Task: estimate the DFT-r2SCAN result for KHTeO3 in P21.
Answer: formation energy -1.3 eV per atom

Q: What does r2SCAN+rVV10 give for Rb2Hg3S4 (rubidium mercury sulfide) in #72?
A: The theoretical Kane energy of the transition across the least direct gap is 0.00 eV.

Task: estimate the r2SCAN+rVV10 result for Ca4In5N4 (calcium indium nitride) in #139.
Answer: theoretical band gap 0.0 eV

Q: What does DFT-HSE06 give for Ge2TeO6 in #162?
A: The theoretical band gap is 3.1 eV.